Simulation summary

crystal	space group	system	method	remark	formation enthalpy [eV atom⁻¹]
La2CCl2	P-3m1, No. 164	-	rVV10	-	-1.5
TiVPtS6	Cm, No. 8	-	MACE-MPA-0 (machine-learned potential)	doubtful: it includes the strain energy of another functional's geometry	-0.8
Zr2WTi2C5	R-3m, No. 166	R-3m-type order, 25% pairs of dissimilar atoms	HSE06	doubtful: it includes the strain energy of another functional's geometry	-0.8
Ga4As3Bi	P-43m, No. 215	-	r2SCAN	-	-0.3
In3S4	Fd-3m, No. 227	-	PET-OMat-S (machine-learned potential)	-	-0.5
Zr2Pt6B	Fm-3m, No. 225	-	GAM	-	-0.6
In2Se3S2	Cm, No. 8	-	mBEEF	doubtful: it includes the strain energy of another functional's geometry	-0.2
Nb2Sn3SSe9	P3m1, No. 156	-	rev-vdW-DF2	-	-0.5
FeCo2In	P4/mmm, No. 123	-	rMS-RPBEl	doubtful: it includes the strain energy of another functional's geometry	0.1
Mg2Pb3SnS6	P3m1, No. 156	-	r2SCAN	doubtful: it includes the strain energy of another functional's geometry	-0.9
Li3LaAs2	P-3m1, No. 164	-	r²SCAN+D3(BJ)	-	-1.2
YScTe4	C2/m	-	PET-OMAD-S (machine-learned potential)	-	-1.1